Calculated properties

r²SCAN run on Ca2AuCu3Ge4 [P-4m2], neutral Cu antisite on the Ge site (Cu_{Ge}) (site 3 of 3), pure-element reservoirs, 30-atom supercell finished: E_f = 1.21 eV
LDA run on keatite (SiO2), neutral O-site vacancy (V_{O}) (site 3 of 3), supercell size: 36 atoms, chemical potential limit: O-rich (remark: doubtful: it includes the strain energy of another functional's geometry) finished: E_f = 5.57 eV
PET-OMAD-S (machine-learned potential) run on Sr2Pt3Ga4Sn [P-4m2], neutral Ga-site vacancy (V_{Ga}) (site 1 of 3), pure-element reservoirs, 30-atom supercell finished: E_f = 1.77 eV
PBEsol run on Tl2PbHfSe4 [C2/c], neutral Pb antisite on the Tl site (Pb_{Tl}), pure-element reservoirs, 32-atom supercell finished: E_f = 0.91 eV
r²SCAN run on Mg2SnSiN4 [P2221], neutral N-site vacancy (V_{N}) (next to 1 Si), pure-element reservoirs, 32-atom supercell finished: E_f = 3.43 eV
HSE06 run on Lu2GeSiO7 [Cm], neutral O-site vacancy (V_{O}) (site 2 of 5), pure-element reservoirs, 33-atom supercell finished: E_f = 6.18 eV
HSE06 run on HfOsAs [P31m], neutral Hf vacancy, 27-atom cell, from the pure elements (remark: doubtful: it includes the strain energy of another functional's geometry) finished: E_f = 1.52 eV
BEEF-vdW run on Mg2YSnN [P4/mmm], neutral Sn-on-Mg antisite, 30-atom cell, from the pure elements (remark: doubtful: it includes the strain energy of another functional's geometry) finished: E_f = 2.19 eV
optB88-vdW run on ScHfN [P3m1], neutral Sc-site vacancy (V_{Sc}), pure-element reservoirs, 27-atom supercell (remark: doubtful: it includes the strain energy of another functional's geometry) finished: E_f = 3.33 eV
PBEsol run on Pd6Ge2S [P31m], neutral Pd-site vacancy (V_{Pd}) (4-fold site), pure-element reservoirs, 27-atom supercell finished: E_f = 0.85 eV
r²SCAN run on Cs2Hg3Se4 [C2/m], neutral Cs-site vacancy (V_{Cs}), pure-element reservoirs, 36-atom supercell (remark: doubtful: it includes the strain energy of another functional's geometry) finished: E_f = 3.44 eV
SevenNet-l3i5 (machine-learned potential) run on K2PdF4 [P4/mmm], neutral F-site vacancy (V_{F}), pure-element reservoirs, 28-atom supercell finished: E_f = 3.37 eV
HSE06+D3(BJ) run on TiSn3S6Se2 [P-3m1], neutral Se-site vacancy (V_{Se}), pure-element reservoirs, 36-atom supercell (remark: doubtful: it includes the strain energy of another functional's geometry) finished: E_f = 1.80 eV
OFR2 run on MgRhGa [P31m], neutral Ga-site vacancy (V_{Ga}), pure-element reservoirs, 27-atom supercell (remark: doubtful: it includes the strain energy of another functional's geometry) finished: E_f = 2.02 eV
r²SCAN run on TaNb2Fe8Al [P3m1], neutral Nb-site vacancy (V_{Nb}) (next to 1 Al, 12 Fe and 3 Ta), pure-element reservoirs, 36-atom supercell finished: E_f = 3.24 eV
WC run on CuInAl4O8 [F-43m], neutral Cu antisite on the In site (Cu_{In}), pure-element reservoirs, 56-atom supercell (remark: doubtful: it includes the strain energy of another functional's geometry) finished: E_f = 1.35 eV
r²SCAN run on CdZn3S3Se [Amm2], neutral Zn antisite on the Cd site (Zn_{Cd}), pure-element reservoirs, 32-atom supercell finished: E_f = -0.56 eV
HSE06 run on Ba3AlSn2O9 [P-3m1], neutral H interstitial defect (H_{i}), pure-element reservoirs, 30-atom supercell (remark: doubtful: it includes the strain energy of another functional's geometry) finished: E_f = -2.54 eV
r2SCAN+rVV10 run on Ga4PAs2Sb [Pm], neutral Ga vacancy (next to 3 As and 1 Sb), 32-atom cell, from the pure elements (remark: doubtful: it includes the strain energy of another functional's geometry) finished: E_f = 2.55 eV
AM05 run on InCoTiSe3 [P21/m], neutral In self-interstitial (In_{i}), pure-element reservoirs, 36-atom supercell (remark: doubtful: it includes the strain energy of another functional's geometry) finished: E_f = 0.69 eV
vdW-DF run on Ca2LaCu4Ga2 [C2/m], neutral Ga-site vacancy (V_{Ga}), pure-element reservoirs, 27-atom supercell (remark: doubtful: it includes the strain energy of another functional's geometry) finished: E_f = 1.52 eV
MACE-MPA-0 (machine-learned potential) run on Ca6NiAs2 [P-62m], neutral As vacancy, 27-atom cell, from the pure elements finished: E_f = 3.46 eV
r²SCAN run on Sc2Ru3In [Cmmm], neutral In antisite on the Sc site (In_{Sc}), pure-element reservoirs, 24-atom supercell finished: E_f = 1.14 eV
r2SCAN+D4 run on Ga5NPAs3 [Cm], neutral H interstitial defect (H_{i}), pure-element reservoirs, 30-atom supercell finished: E_f = -0.09 eV